First-principles data

crystal; space group; method; remark; heat of formation [eV per atom]; expt.
CsK2AgO2; I4/mmm; PBEsol+D3; doubtful: it includes the strain energy of another functional's geometry; -1.10; -
hexagonal Ca₃Si₅; P-62m, No. 189; r2SCAN; -; -0.43; -
hexagonal Ti₄AlSnC₂; P-6m2, No. 187; PBEsol; -; -0.80; -
hexagonal V₆Ge₂P; P-62m, No. 189; PBEsol; -; -0.55; -
orthorhombic potassium metaaluminate (KAlO₂); Pna2₁, No. 33; LDA; -; -2.84; KAlO2 (Pbca): formation enthalpy -1141 kJ/mol, or -2.956 eV/atom (298 K)
MgGeP2O8; C2/m; r2SCAN; -; -2.44; -
orthorhombic CaAg₂SiSe₄; I222, No. 23; HSE06; -; -0.80; -
BaMg2Cu2; I4/mmm; PBEsol; -; -0.02; -